compound, symmetry, method, calculated E_g (direct) [eV]
As1 P1 Si1 Zn1, "I212121, no. 24", hybrid DFT (HSE06), 1.84